compound  symmetry  system  theory  remark  calculated bandgap energy [eV]  observed
WNbSSe3  -  sheet  r2SCAN  -  0.00  -
ordered Al$_{0.25}$In$_{0.5}$Ga$_{0.25}$As$_{0.5}$P$_{0.5}$  Pmm2, orthorhombic  -  LDA  -  0.64  -
Co$_{6}$GeSi$_{5}$  Pmm2, orthorhombic  -  PBE  -  0.00  -
ordered W$_{0.25}$Mo$_{0.75}$  P2/m, monoclinic  +4.5% uniaxial strain along [100]  SCAN  -  0.00  -
ZrSnO$_{4}$  P-3m1, trigonal  +1.5% biaxial strain in the (0001) plane, other dimensions held  HSE06@PBE  -  3.28  -
BiAuNAs  R3m, rhombohedral  at 3 GPa  PBE  -  0.00  -
Ca2ZrTiO6  I4/m  -  HSE06  -  4.43  -
PtZnSn$_{2}$  P-3m1, trigonal  -  optB88-vdW  -  0.00  -
ordered Sc$_{0.5}$Ga$_{0.5}$N  R-3m, rhombohedral  -  PBE  -  1.45  -
potassium hexabromoselenate (K$_{2}$SeBr$_{6}$)  Fm-3m, cubic  +1% biaxial strain in the (001) plane, other dimensions held  PBE0@PBE  -  3.12  -
ordered Ga$_{0.8}$Al$_{0.2}$P  Cm, monoclinic  -1% biaxial strain in the (001) plane  PBEsol  -  1.46  -
ZrSSe  -  two-dimensional (2D) nanosheet  HSE06@PBE  -  1.51  -
ordered Sc$_{0.25}$Al$_{0.75}$N  Pm-3m, cubic  at 12 GPa  PBE0  -  4.08  -
ScIn$_{3}$O$_{6}$  P-3m1, trigonal  -  r2SCAN+rVV10  -  1.68  -
WVP2I2  P-6m2  -  LDA (VWN)  -  0.00  -
CdHgZn2S4  P3m1  +1% biaxial strain in the (0001) plane  HSE06@PBE  -  1.67  -
Y2ScBN4  Cm  -  rSCAN  -  2.04  -
gallium(II) selenide (GaSe)  -  two-dimensional (2D) nanosheet  HSE06@PBE  -  3.01  -
Fe2AuGa  Fm-3m  -  LDA  -  0.00  -
CaTiO$_{2}$S  P4/mmm, tetragonal  -  PBE  -  0.85  -
AlBNAs  P-6m2, hexagonal  -  HSE06@PBE  -  1.01  -
In$_{3}$P$_{2}$As  P3m1, trigonal  -  PBEsol  doubtful: the gap is so narrow that the bands may be crossed or inverted  0.14  -
ordered Mg$_{0.5}$Zn$_{0.5}$O  R3m, rhombohedral  -  PBE0@PBE  -  4.19  Mg0.5Zn0.5O (alloy): band gap = 4.5 eV (film)
InAl  R-3m  -  PW91  -  0.00  -
tetragonal PbTiO3  P4mm  +2% biaxial strain in the (110) plane  GW (G₀W₀@LDA)  -  3.22  -
ordered ZnSn$_{0.5}$Ge$_{0.5}$O$_{3}$  R3, rhombohedral  -  HSE06  -  3.23  -
ScFeCl6  -  sheet, +2% biaxial strain in its plane  PW91  -  0.79  -
Ga$_{2}$AlAs$_{3}$  P3m1, trigonal  -1% uniaxial strain along [11-20]  HSE06  -  1.61  -
Sc$_{4}$InBN$_{6}$  P3m1, trigonal  -  HSE06  -  1.73  -
Hf4S7Se  R3m  -  PBE  -  0.56  -
TiSnS$_{3}$Se  P3m1, trigonal  -  r2SCAN0  doubtful: the step to a band edge, which was taken from another method's bands, may not hold here  1.45  -
As$_{3}$N$_{5}$  Imm2, orthorhombic  -2.4% biaxial strain in the (100) plane  PBEsol  -  1.05  -